Computed values

Within r2SCAN+rVV10, SrCaAuP (Cm) is found to have a mixing energy relative to Sr₂AuP and Ca₂AuP in the R3m structure of 12.98 meV per atom.